Simulation summary

With r2SCAN, we obtain for a (010)-oriented surface of orthorhombic perovskite strontium molybdenum trioxide (Imma) a surface energy per unit area of 1.37 J/m2.

Calculations on a (111)-oriented surface of Nb3Co3C (Fd-3m) with r2SCAN yield a surface energy per unit area of 2.40 J/m2.

Calculations on a (10-10)-oriented surface of Gd3Ni7B2 (P63/mmc) with r2SCAN yield a surface energy per unit area of 1.65 J/m2.

Calculations on a (10-11)-oriented surface of CuTaF6 (R-3) with r²SCAN+rVV10 yield a surface energy per unit area of 0.33 J/m2.